Simulation summary

Compound	Space group	System	Method	Remark	Result
monoclinic hafnium(IV) oxide	#14	N_O–N_O center, 4-fold Hf-coordinated O site (mean distance 2.20 Å) and 4-fold Hf-coordinated O site (mean distance 2.20 Å), total magnetic moment 1 μB for q = -1 and 0 μB for q = -2, metastable configuration for q = -2	HISS	one charge is never the lowest (negative U); the pair isn't bound at some charges; the host also self-traps holes; such values missed their lab check	photoluminescence linewidth at 0 K for recombination of a valence-band hole with the defect in charge state -2 0.50 eV
4H-carborundum	#186	Mg_Si–Si_C center, C k site and Si k site, total magnetization 1 μB at defect charge +1 and 0 μB at 0, relaxed to a metastable local minimum at charge +1	HISS	one charge is never the lowest (negative U); such values missed their lab check	0 K emission peak width (FWHM) for capture of a CBM electron by the +1 charge state 0.33 eV
C	Fd-3m	Ge on C's site next to Mg on C's site, net spin 0 μB at charge 0 and 1 μB at charge -1	HISS	it has rearranged away from the named sites; such values missed their lab check	photoluminescence linewidth at 0 K for recombination of a valence-band hole with the defect in charge state -1 0.54 eV
beta-Ga2O3	C2/m	Au on Ga's site, on the Ga site with 6 O neighbours at a mean 2.00 Å, net spin 1 μB at charge -1 and 0 μB at charge -2	HSE06 hybrid DFT	it has rearranged away from the named sites; a lower electronic state was found; one vibration describes it poorly; the host also self-traps holes; such values missed their lab check	photoluminescence linewidth at 0 K for recombination of a valence-band hole with the defect in charge state -2 0.39 eV
c-boron nitride	-	V_B, spin magnetic moments of 2 and 1 μB in charge states -1 and -2, respectively	HISS	such values missed their lab check	photoluminescence linewidth at 0 K for recombination of a valence-band hole with the defect in charge state -2 0.52 eV
β-trisilicon tetranitride	#176	Mg_Si–Ti_Si center, spin magnetic moments of 1 and 0 μB in charge states +1 and 0, respectively	r2SCAN meta-GGA	the spin is unsure; one charge would lose its carrier to a band; depends on the cell's size; such values missed their lab check	0 K emission peak width (FWHM) for capture of a CBM electron by the +1 charge state 0.43 eV
rutile tin(IV) oxide	-	Ag_Sn, spin magnetic moments of 1 and 2 μB in charge states 0 and -1, respectively	HISS	such values missed their lab check	0 K emission peak width (FWHM) for capture of a CBM electron by the 0 charge state 0.59 eV; photoluminescence linewidth at 0 K for recombination of a valence-band hole with the defect in charge state -1 0.47 eV
cubic yttrium sesquioxide	#206	Ni_Y, Y sublattice position coordinated by 6 O atoms, mean separation 2.28 Å, total spin magnetization 1 μB (charge state -2), 0 μB (charge state -3), metastable state of the -3 defect	r2SCAN meta-GGA	it has rearranged away from the named sites; a lower electronic state was found; the host also self-traps holes; such values missed their lab check	photoluminescence linewidth at 0 K for recombination of a valence-band hole with the defect in charge state -3 0.44 eV
monoclinic zirconium(IV) oxide	-	Cu_Zr, spin magnetic moments of 1 and 0 μB in charge states -2 and -3, respectively	HISS	the host also self-traps holes; such values missed their lab check	photoluminescence linewidth at 0 K for recombination of a valence-band hole with the defect in charge state -3 0.54 eV
wurtzite gallium mononitride	-	Ge_Ga–Li_Ga center, spin magnetic moments of 1 and 0 μB in charge states 0 and -1, respectively	HSE06 hybrid DFT	such values missed their lab check	0 K emission peak width (FWHM) for capture of a CBM electron by the 0 charge state 0.47 eV
diamond cubic elemental silicon	-	N_Si–Ni_i center, spin-polarized, total moment 0 μB at charge state +1 and 1 μB at charge state 0, not the lowest-energy structure but a metastable one at charge state 0	DD-r²SCAN	such values missed their lab check	0 K emission peak width (FWHM) for capture of a CBM electron by the +1 charge state 0.10 eV
wurtzite aluminium nitride	#186	Re_Al, spin-polarized, total moment 0 μB at charge state 0 and 1 μB at charge state -1, not the lowest-energy structure but a metastable one at charge state -1	HISS	such values missed their lab check	0 K emission peak width (FWHM) for capture of a CBM electron by the 0 charge state 0.51 eV; photoluminescence linewidth at 0 K for recombination of a valence-band hole with the defect in charge state -1 0.55 eV
wurtzite zinc monoxide	-	Re_Zn, spin magnetic moments of 1 and 2 μB in charge states +4 and +3, respectively	HSE06 hybrid DFT	an unsure charge correction; such values missed their lab check	0 K emission peak width (FWHM) for capture of a CBM electron by the +4 charge state 0.46 eV
zircon-type hafnium(IV) silicate	-	Ti_Hf, spin magnetic moments of 1 and 2 μB in charge states -1 and -2, respectively	HSE06 hybrid DFT	such values missed their lab check	photoluminescence linewidth at 0 K for recombination of a valence-band hole with the defect in charge state -2 0.56 eV
sinoite (disilicon dinitride oxide)	-	Cr_Si, spin magnetic moments of 3 and 4 μB in charge states -1 and -2, respectively	HISS	such values missed their lab check	0 K emission peak width (FWHM) for capture of a CBM electron by the -1 charge state 0.62 eV; photoluminescence linewidth at 0 K for recombination of a valence-band hole with the defect in charge state -2 0.64 eV
hexagonal lanthanum sesquioxide	-	Sb_La, spin-polarized, total moment 1 μB at charge state -1 and 0 μB at charge state -2, not the lowest-energy structure but a metastable one at charge state -2	DD-r²SCAN	one charge is never the lowest (negative U); the host also self-traps holes; such values missed their lab check	photoluminescence linewidth at 0 K for recombination of a valence-band hole with the defect in charge state -2 0.45 eV
zinc-blende GaP	F-43m	Mo on Ga's site, net spin 1 μB at charge 0 and 0 μB at charge -1	DD-r²SCAN	such values missed their lab check	0 K emission peak width (FWHM) for capture of a CBM electron by the 0 charge state 0.12 eV; photoluminescence linewidth at 0 K for recombination of a valence-band hole with the defect in charge state -1 0.12 eV
alpha-aluminum(III) oxide	-	Mo_i, spin magnetic moments of 1 and 0 μB in charge states +1 and 0, respectively	HISS	such values missed their lab check	0 K emission peak width (FWHM) for capture of a CBM electron by the +1 charge state 0.75 eV; photoluminescence linewidth at 0 K for recombination of a valence-band hole with the defect in charge state 0 0.76 eV
2H-moly disulfide	-	Ti_Mo, spin magnetic moments of 0 and 1 μB in charge states 0 and -1, respectively	r2SCAN meta-GGA	such values missed their lab check	0 K emission peak width (FWHM) for capture of a CBM electron by the 0 charge state 0.03 eV; photoluminescence linewidth at 0 K for recombination of a valence-band hole with the defect in charge state -1 0.03 eV
hafnium zirconate	#7	Ta_Hf, spin magnetic moments of 1 and 0 μB in charge states -2 and -3, respectively	DD-r²SCAN	one charge is never the lowest (negative U); a lower electronic state was found; the host also self-traps holes; such values missed their lab check	photoluminescence linewidth at 0 K for recombination of a valence-band hole with the defect in charge state -3 0.38 eV
α-quartz SiO2	P3221	Hf on Si's site next to interstitial F, net spin 1 μB at charge 0 and 0 μB at charge -1, in a metastable form at charge 0	HSE06 hybrid DFT	such values missed their lab check	0 K emission peak width (FWHM) for capture of a CBM electron by the 0 charge state 0.81 eV
cubic boron monoarsenide	-	H_i, spin-polarized, total moment 1 μB at charge state 0 and 0 μB at charge state -1, not the lowest-energy structure but a metastable one at charge state 0	HSE06 hybrid DFT	such values missed their lab check	0 K emission peak width (FWHM) for capture of a CBM electron by the 0 charge state 0.29 eV; photoluminescence linewidth at 0 K for recombination of a valence-band hole with the defect in charge state -1 0.13 eV
zinc-blende SiGe	-	Cu_Si, ordered compound, not a random alloy, M_tot(q = -2) = 1 μB, M_tot(q = -3) = 0 μB	HISS	such values missed their lab check	photoluminescence linewidth at 0 K for recombination of a valence-band hole with the defect in charge state -3 0.11 eV
zinc-blende ZnSe	-	Ge_Zn, spin magnetic moments of 1 and 0 μB in charge states +1 and 0, respectively	r2SCAN meta-GGA	such values missed their lab check	0 K emission peak width (FWHM) for capture of a CBM electron by the +1 charge state 0.22 eV; photoluminescence linewidth at 0 K for recombination of a valence-band hole with the defect in charge state 0 0.19 eV
cubic gallium monoarsenide	-	N_i, spin-polarized, total moment 0 μB at charge state +1 and 1 μB at charge state 0, not the lowest-energy structure but a metastable one at charge state +1	DD-r²SCAN	one charge would lose its carrier to a band; such values missed their lab check	0 K emission peak width (FWHM) for capture of a CBM electron by the +1 charge state 0.11 eV
tetragonal germanium(IV) oxide	-	Cd_Ge, spin magnetic moments of 1 and 0 μB in charge states -1 and -2, respectively	DD-r²SCAN	such values missed their lab check	0 K emission peak width (FWHM) for capture of a CBM electron by the -1 charge state 0.60 eV; photoluminescence linewidth at 0 K for recombination of a valence-band hole with the defect in charge state -2 0.55 eV
cubic diindium trioxide	-	Au_In, In sublattice position coordinated by 6 O atoms, mean separation 2.19 Å, total spin magnetization 1 μB (charge state +1), 0 μB (charge state 0), metastable state of the +1 defect	HISS	one charge is never the lowest (negative U); such values missed their lab check	0 K emission peak width (FWHM) for capture of a CBM electron by the +1 charge state 0.54 eV
zinc-blende ZnS	#216	Ti_Zn, spin magnetic moments of 0 and 1 μB in charge states +2 and +1, respectively	HISS	such values missed their lab check	0 K emission peak width (FWHM) for capture of a CBM electron by the +2 charge state 0.33 eV
indium gallium zinc oxide	#10	Sn_In–Zn_Ga center, cation-ordered model, 6-fold O-coordinated In site, mean neighbour distance 2.19 Å, spin moment 1 μB at charge +1 and 0 μB at charge 0	HISS	such values missed their lab check	0 K emission peak width (FWHM) for capture of a CBM electron by the +1 charge state 0.53 eV
MgO	Fm-3m	vanadium (V, which isn't a vacancy) on Mg's site, net spin 1 μB at charge +2 and 2 μB at charge +1	HISS	such values missed their lab check	0 K emission peak width (FWHM) for capture of a CBM electron by the +2 charge state 0.79 eV